{"compound": "Sc6IrO12", "space_group": "R-3", "method": "r2SCAN", "remark": "the magnetic order is undecided", "net magnetization [μB per atom]": 0.16}